We ran r2SCAN on C_O+H near the a-SiO2/a-InGaZnO4 interface (model 2) (z = 1.9 Å into amorphous InGaZnO4, with z = 0 at interface 1) (remark: one site in one model; one charge is only metastable; the passivant doesn't stay bonded at the defect; includes a wider rearrangement of the stack; an unsure charge correction; its depth differs with its charge; the same calculation in HSE06 missed its lab check) and found that its trap energy ET − EV for the +5/+4 transition, with respect to the a-InGaZnO4 valence band is 3.53 eV.
When O-site C with added H close to the a-Al2O3/a-InGaZnO4 interface (z = 2.8 Å into amorphous InGaZnO4, with z = 0 at interface 1) is calculated with TASK (remark: one site in one model; the glass itself may hold the carrier; the passivant doesn't stay bonded at the defect; includes a wider rearrangement of the stack; an unsure charge correction; its depth differs with its charge; the same calculation in HSE06 missed its lab check), the trap energy ET − EV for the +7/+3 transition, with respect to the a-InGaZnO4 valence band is 1.67 eV.